Simulation summary

Sr2Ac3PaN6 [C2/m] / DFT-r2SCAN / mean Bader effective charge QB of Sr: 1.45 e / mean Bader effective charge QB of Ac: 1.90 e / mean Bader effective charge QB of Pa: 2.48 e / mean Bader effective charge QB of N: -1.85 e
AlGa2Ir3 [No. 123] / DFT-r2SCAN / mean Bader effective charge QB of Ir: -1.35 e / mean Bader effective charge QB of Ga: 0.88 e / mean Bader effective charge QB of Al: 2.28 e
Sr3CaPt [C2/c] / r2SCAN+rVV10 / mean Bader effective charge QB of Sr: 0.72 e / mean Bader effective charge QB of Ca: 0.50 e / mean Bader effective charge QB of Pt: -2.66 e
TiRh2Pt [P4/mmm] / DFT-r2SCAN / mean Bader effective charge QB of Ti: 1.61 e / mean Bader effective charge QB of Rh: -0.38 e / mean Bader effective charge QB of Pt: -0.84 e
Fe8MnSc3 [No. 160] / DFT-r2SCAN / mean Bader effective charge QB of Sc: 1.45 e / mean Bader effective charge QB of Mn: 0.28 e / mean Bader effective charge QB of Fe: -0.58 e
AlNi5Fe2 [No. 139] / DFT-r2SCAN / mean Bader effective charge QB of Fe: 0.34 e / mean Bader effective charge QB of Ni: -0.54 e / mean Bader effective charge QB of Al: 2.01 e
NdTeF [No. 129] / DFT-r2SCAN / mean Bader effective charge QB of Nd: 1.98 e / mean Bader effective charge QB of Te: -1.11 e / mean Bader effective charge QB of F: -0.87 e
Sc12MgFe6 [Im-3] / DFT-r2SCAN / mean Bader effective charge QB of Sc: 1.11 e / mean Bader effective charge QB of Mg: -1.80 e / mean Bader effective charge QB of Fe: -1.92 e
VAgZn2 [P4/mmm] / DFT-r2SCAN / mean Bader effective charge QB of V: 0.63 e / mean Bader effective charge QB of Ag: -0.23 e / mean Bader effective charge QB of Zn: -0.20 e
NiFeCr4S8 [F-43m] / DFT-r2SCAN / mean Bader effective charge QB of Ni: 0.69 e / mean Bader effective charge QB of Fe: 1.20 e / mean Bader effective charge QB of Cr: 1.40 e / mean Bader effective charge QB of S: -0.93 e
Li2CN2 [No. 139] / DFT-r2SCAN / mean Bader effective charge QB of Li: 0.89 e / mean Bader effective charge QB of C: 1.75 e / mean Bader effective charge QB of N: -1.76 e
chi-Fe5C2 / DFT-r2SCAN / mean Bader effective charge QB of Fe: 0.52 e / mean Bader effective charge QB of C: -1.31 e
TTCP (Ca4O9P2) / DFT-r2SCAN / mean Bader effective charge QB of Ca: 1.62 e / mean Bader effective charge QB of P: 3.86 e / mean Bader effective charge QB of O: -1.58 e
Sn2Na2RbI7 [No. 44] / r2SCAN+rVV10 / mean Bader effective charge QB of Rb: 0.89 e / mean Bader effective charge QB of Na: 0.86 e / mean Bader effective charge QB of Sn: 0.96 e / mean Bader effective charge QB of I: -0.65 e
IrCaO3 [No. 182] / DFT-r2SCAN / mean Bader effective charge QB of Ca: 1.63 e / mean Bader effective charge QB of Ir: 1.63 e / mean Bader effective charge QB of O: -1.09 e
KCsSb2O4 [No. 5] / DFT-r2SCAN / mean Bader effective charge QB of Cs: 0.83 e / mean Bader effective charge QB of K: 0.87 e / mean Bader effective charge QB of Sb: 1.80 e / mean Bader effective charge QB of O: -1.33 e
CoMg2BaH8 [No. 164] / DFT-r2SCAN / mean Bader effective charge QB of Ba: 1.41 e / mean Bader effective charge QB of Mg: 1.68 e / mean Bader effective charge QB of Co: 0.03 e / mean Bader effective charge QB of H: -0.60 e
Pd2CaAs [No. 62] / DFT-r2SCAN / mean Bader effective charge QB of Ca: 1.41 e / mean Bader effective charge QB of Pd: -0.48 e / mean Bader effective charge QB of As: -0.44 e
SrAs3F15 [No. 19] / DFT-r2SCAN / mean Bader effective charge QB of Sr: 1.80 e / mean Bader effective charge QB of As: 2.89 e / mean Bader effective charge QB of F: -0.70 e
Co2La3Ge2 [No. 71] / DFT-r2SCAN / mean Bader effective charge QB of La: 1.32 e / mean Bader effective charge QB of Co: -0.59 e / mean Bader effective charge QB of Ge: -1.39 e
GaAu6Zr [No. 12] / DFT-r2SCAN / mean Bader effective charge QB of Zr: 1.88 e / mean Bader effective charge QB of Au: -0.42 e / mean Bader effective charge QB of Ga: 0.66 e
C14H12N2O [No. 2] / r2SCAN+rVV10 / mean Bader effective charge QB of C: 0.21 e / mean Bader effective charge QB of H: 0.06 e / mean Bader effective charge QB of O: -1.14 e / mean Bader effective charge QB of N: -1.27 e
SnPuRbSe3 [No. 11] / r2SCAN+rVV10 / mean Bader effective charge QB of Rb: 0.82 e / mean Bader effective charge QB of Pu: 1.72 e / mean Bader effective charge QB of Sn: 0.71 e / mean Bader effective charge QB of Se: -1.09 e
AgBa3SbO6 [No. 167] / DFT-r2SCAN / mean Bader effective charge QB of Ag: 0.53 e / mean Bader effective charge QB of Ba: 1.56 e / mean Bader effective charge QB of Sb: 2.93 e / mean Bader effective charge QB of O: -1.36 e
Sn2IrTi8 [No. 71] / DFT-r2SCAN / mean Bader effective charge QB of Ti: 0.86 e / mean Bader effective charge QB of Ir: -3.06 e / mean Bader effective charge QB of Sn: -1.90 e
VCuRb2I6 [No. 5] / r2SCAN+U+rVV10 / mean Bader effective charge QB of Rb: 0.85 e / mean Bader effective charge QB of Cu: 0.41 e / mean Bader effective charge QB of V: 1.41 e / mean Bader effective charge QB of I: -0.58 e
MgCu4In [F-43m] / DFT-r2SCAN / mean Bader effective charge QB of Mg: 1.60 e / mean Bader effective charge QB of Cu: -0.41 e / mean Bader effective charge QB of In: 0.05 e
IrMnSi [No. 189] / DFT-r2SCAN / mean Bader effective charge QB of Mn: 0.92 e / mean Bader effective charge QB of Ir: -1.62 e / mean Bader effective charge QB of Si: 0.70 e
AuPtNbTa [No. 99] / DFT-r2SCAN / mean Bader effective charge QB of Ta: 1.06 e / mean Bader effective charge QB of Nb: 0.92 e / mean Bader effective charge QB of Pt: -1.11 e / mean Bader effective charge QB of Au: -0.87 e
CoRh2Ga4 [R-3m] / DFT-r2SCAN / mean Bader effective charge QB of Co: 0.03 e / mean Bader effective charge QB of Rh: -1.01 e / mean Bader effective charge QB of Ga: 0.50 e
C11H6O4 [No. 2] / r2SCAN+rVV10 / mean Bader effective charge QB of C: 0.37 e / mean Bader effective charge QB of H: 0.11 e / mean Bader effective charge QB of O: -1.17 e
Nb3Ba7O15 [No. 1] / DFT-r2SCAN / mean Bader effective charge QB of Ba: 1.58 e / mean Bader effective charge QB of Nb: 2.77 e / mean Bader effective charge QB of O: -1.29 e